Computed values

| crystal | system | functional | remark | defect level E(+1/0) − Ev, (001) biaxial strain of +2% [eV] |
|---|---|---|---|---|
| monoclinic HfO2 | Si–Ta complex (Si_Hf–Ta_Hf), lowest-energy structure taken separately for each charge | HSE | the supercell may bias an open shell's anisotropy; its two charges lie on unlike sites or axes; a charge isn't stable at this strain; not checked against measurements | 4.641 |